First-principles data

formula; symmetry; theory; hole mass (harmonic mean over directions) [m_e]
NaIrSSe; R3m; DFT (PBEsol); 0.852